Simulation summary

When rhombohedral Ba2Hf7O16 (R-3, no. 148) (T = 600 K) is calculated with DFT-r2SCAN, the lattice thermal conductivity (κ_l) along [100] is 2.3 W/m-K, the κ_L along b is 2.3 W/m-K and the phonon thermal conductivity parallel to c is 3.2 W/m-K.
We ran DFT-r2SCAN on monoclinic Li2Ba2US5 (C2/m, no. 12) (T = 300 K) and found that its phonon thermal conductivity (κ_ph) is 2.7 W/m-K, its lattice thermal conductivity κ_l in the absence of isotopic disorder is 2.7 W/m-K, its lattice thermal conductivity κ_L for 100 nm grains is 1.8 W/m-K, its lattice contribution to the thermal diffusivity is 1.7 mm²/s, its isochoric heat capacity Cv is 1.54 MJ/(m³ K) and its heat-capacity-weighted relative anharmonic linewidth (% of phonon frequency) is 2.2.
When La2CoCrO6 (R-3) (at 600 K) is calculated with r2SCAN+U, the phonon thermal conductivity (κ_ph) is 2.1 W/m-K, the lattice thermal conductivity κ_l in the absence of isotopic disorder is 2.1 W/m-K, the lattice thermal conductivity κ_L for 100 nm grains is 2.0 W/m-K, the lattice contribution to the thermal diffusivity is 0.62 mm²/s, the isochoric heat capacity Cv is 3.39 MJ/(m³ K) and the heat-capacity-weighted relative anharmonic linewidth (% of phonon frequency) is 6.1.
When tetragonal Na2PtH4 (I4/mmm, no. 139) (T = 300 K) is calculated with DFT-r2SCAN, the phonon thermal conductivity (κ_ph) is 3.5 W/m-K, the lattice thermal conductivity κ_l in the absence of isotopic disorder is 3.5 W/m-K, the lattice thermal conductivity κ_L for 100 nm grains is 2.8 W/m-K, the lattice contribution to the thermal diffusivity is 1.9 mm²/s, the isochoric heat capacity Cv is 1.87 MJ/(m³ K) and the heat-capacity-weighted relative anharmonic linewidth (% of phonon frequency) is 7.2.
We ran DFT-r2SCAN on Ca5Si2N6 (C2/c) (at 300 K) and found that its lattice thermal conductivity (κ_l) along [100] is 2.8 W/m-K, its κ_L along b is 2.0 W/m-K and its phonon thermal conductivity parallel to c is 2.3 W/m-K.
We ran DFT-r2SCAN on weberite-type Nd3NbO7 (Pnma, no. 62) (T = 600 K) and found that its phonon thermal conductivity (κ_ph) is 1.7 W/m-K, its lattice thermal conductivity κ_l in the absence of isotopic disorder is 1.7 W/m-K, its lattice thermal conductivity κ_L for 100 nm grains is 1.6 W/m-K, its lattice contribution to the thermal diffusivity is 0.63 mm²/s, its isochoric heat capacity Cv is 2.68 MJ/(m³ K) and its heat-capacity-weighted relative anharmonic linewidth (% of phonon frequency) is 7.6.
When triclinic Ba2Se3S (P1, no. 1) (T = 300 K) is calculated with r2SCAN+rVV10, the lattice thermal conductivity (κ_l) along [100] is 1.7 W/m-K, the κ_L along b is 1.6 W/m-K and the phonon thermal conductivity parallel to c is 1.9 W/m-K.
We ran DFT-r2SCAN on Sm4O4Se3 (Amm2) (at 300 K) and found that its phonon thermal conductivity (κ_ph) is 5.1 W/m-K, its lattice thermal conductivity κ_l in the absence of isotopic disorder is 5.2 W/m-K, its lattice thermal conductivity κ_L for 100 nm grains is 3.6 W/m-K, its lattice contribution to the thermal diffusivity is 2.7 mm²/s, its isochoric heat capacity Cv is 1.89 MJ/(m³ K) and its heat-capacity-weighted relative anharmonic linewidth (% of phonon frequency) is 1.4.